H-covered AlN(0001)-(2×2) surface with N adatoms, reaction Ga(C2H5)3(g) + H* → Ga(C2H5)2* + C2H6(g) (exchange with a surface group; the molecule's C atom bonds to the surface group's H atom, and the rest of the molecule stays on the surface) at a surface N adatom, 1.00 nm² slab cell by r2SCAN+rVV10 (remark: not checked against measurements) => adsorption energy before reaction (negative if bound) -1.21 eV, ΔE_rxn from the separated reactants to the separated products -1.24 eV, energy change from separated reactants to products still adsorbed on the surface -1.62 eV, energy required to desorb the gaseous product 0.38 eV
c-boron nitride, pair made of a boron monovacancy and nitrogen-site sulfur (V(B)–S(N)), charge +1, spin 1/2, about Cs symmetry, nucleus: S with 3 B at 1.88 to 1.89 Å, part of the defect, 2.37 Å from the atom with the most spin by r2SCAN on HSE06 geometries (remark: may be spin-contaminated; the isotropic part lacks core polarization) => isotropic hyperfine parameter a for ³³S 61.2 MHz, uniaxial hyperfine constant (A∥ − a)/2 of sulfur-33 9.80 MHz
the gas-phase reaction Mo(MeCp)(CO)(NO) + SiH3NHSiH3 → MoH(N(SiH3)2)(MeCp)(CO)(NO), second reactant: a molecular model of an imide bridge; surface modeled: silicon nitride by transition-state theory with Eckart tunneling on PBE0-D3(BJ)//ωB97X-D3(BJ) (remark: not checked against measurements; overstated, as the saddle lies below the reactants; the pair may be trapped as a complex) => log10 k at 100 °C (high-pressure limit, k in cm³ molecule⁻¹ s⁻¹) -11.6, log10 k at 200 °C (high-pressure limit, k in cm³ molecule⁻¹ s⁻¹) -12.5, log10 k at 300 °C (high-pressure limit, k in cm³ molecule⁻¹ s⁻¹) -13.1, log10 k at 400 °C (high-pressure limit, k in cm³ molecule⁻¹ s⁻¹) -13.5
orthorhombic dinickel silicide (Pnma), nickel-site aluminum (Al(Ni)), lowest-energy inequivalent site by PBEsol on r2SCAN geometries (remark: not checked against measurements) => Al impurity formation energy, referenced to bulk Al and bulk Ni 0.85 eV
gas-phase protolysis AlH(CH3CH(CH3)O)(CH3) + H2 → AlH2(CH3CH(CH3)O) + CH4 by CCSD(T)//ωB97X-D3(BJ) => reaction enthalpy ΔH_r (298 K) -10.9 kJ mol⁻¹
polar orthorhombic hafnia (Pca21), pair made of hafnium-site silicon and oxygen-site nitrogen (Si(Hf)–N(O)), charge -1, at a 4-fold site of O, C1 symmetry, local vibrational mode: the 3rd highest of 3 by r²SCAN (remark: its lab check passed, but had no case like this; the structure may be metastable in r2SCAN; may lie within the host's longitudinal optical band) => ω_harm 799 cm⁻¹
amorphous HfO2 on amorphous SiO2, Hf atom (bonded to 1 H at 1.83 Å and 6 O at 2.05 to 2.38 Å; bonded to the added H; 0.1 Å into the amorphous SiO2 from the interface) at interstitial H (charge -1; 1.8 Å into the amorphous SiO2 from the interface) in a stack by PBEsol ΔSCF on HSE06 geometries (remark: atoms' shifts narrowly missed their lab check; one small model of the interface; the frozen core made Hf's shifts 21% too large in test molecules) => ΔE_B(Hf 4f) relative to the same atom in the defect-free system -0.83 eV, initial-state term of ΔE_B(Hf 4f) relative to the same atom in the defect-free model -0.83 eV, ΔE_B^final(Hf 4f), screening term only, vs. the same atom without the defect 0.00 eV
ordered Hf0.5Zr0.5O2 (Pc), pair made of an interstitial hydrogen atom and hafnium-site tantalum (H(i)–Ta(Hf)), polar orthorhombic phase, Hf and Zr in alternate (001) planes, charge +1, spin 1/2, about C1 symmetry, nucleus: Zr with 7 O at 2.04 to 2.25 Å, 3.46 Å from the atom with the most spin by HSE06 (remark: not checked against measurements; this charge is never the stable one; the sign means little, as η is near 1) => quadrupolar coupling constant of ⁹¹Zr -18.5 MHz, asymmetry parameter η 0.99